Computed values

According to DFT (r2SCAN), the (111) face of Sc3IrC4 [#12] has a work function Φ of 2.85 eV.

According to DFT (r2SCAN), Be2PN3 [#36] has a magnetic moment of 0.00 μB/atom.